According to DFT-r2SCAN, Na3InV2O8 (C2/m, No. 12) has a theoretical bandgap energy of 3.7 eV.
At the DFT-r2SCAN level, MgPd4Ga3 (R-3m, No. 166) shows a G of 40.5 GPa, a Young's modulus of 111 GPa, a lateral contraction ratio ν of 0.37, a calculated density of 9.28 g cm⁻³, a bulk modulus (K) of 140 GPa and a universal elastic anisotropy index of 0.95.
According to r²SCAN+U, In2CrF6 (P-1, No. 2) has a single-crystal elastic constant C44 of 25.4 GPa, a single-crystal elastic constant C55 of 21.4 GPa, a single-crystal elastic constant C66 of 30.4 GPa, a single-crystal elastic constant C14 of 3.6 GPa, a single-crystal elastic constant C15 of 5.0 GPa and a single-crystal elastic constant C16 of -10.5 GPa.
According to r²SCAN+rVV10, Eu2PBr (R-3m, No. 166) has a μ_Eu of 6.80 μ_B and a μ_P of -0.12 μ_B.